We ran r²SCAN+rVV10 on Pd on Mo's site in 3R-MoS2 (space group R3m) and found that its Pd–S nearest-neighbour bond length for charge -1 is 2.32 Å and its Pd displacement from the ideal lattice site, charge state -1 is 0.60 Å.